Calculated properties

SnBa2 in Fm-3m; hybrid DFT (HSE06); magnetic moment 0.00 μB per atom
HgPdBa2 in Fm-3m; DFT (r2SCAN); mean atomic volume 32.4 Å³ per atom